When N_O defect near the interface between amorphous Al$_2$O$_3$ and the amorphous InGaZnO$_4$ beneath it (3-coordinated site (all Al) in amorphous Al$_2$O$_3$, 5.2 Å away from interface 2) is calculated with TASK (remark: one site in one model; a metastable level in HSE06; includes a wider rearrangement of the stack; not converged with the cell's size; the same calculation in HSE06 missed its lab check), the E$_t$ − E$_v$ (+2/+1), a-InGaZnO$_4$ is 1.12 eV and the E$_t$ − E$_v$ (+1/0), a-InGaZnO$_4$ is 1.06 eV.
We ran r2SCAN meta-GGA on C on O's site near the interface of amorphous HfO2 on amorphous InGaZnO4 (3.1 Å into the amorphous InGaZnO4 from interface 1) (remark: one site in one model; one charge is only metastable; includes a wider rearrangement of the stack; the same calculation in HSE06 missed its lab check) and found that its E$_t$ − E$_v$ (0/-1), a-InGaZnO$_4$ is 2.77 eV.
We ran TASK on interstitial O near the interface of amorphous SiO2 on amorphous InGaZnO4 (1.2 Å into the amorphous InGaZnO4 from interface 1, bonded to 1 In + 1 O at charge +2, bonded to 2 Ga + 1 In at charge -2) (remark: one site in one model; the glass itself may hold the carrier; the defect moves or rebonds away from this site; not converged with the cell's size; the same calculation in HSE06 missed its lab check) and found that its E$_t$ − E$_v$ (0/-2), a-InGaZnO$_4$ is 0.93 eV.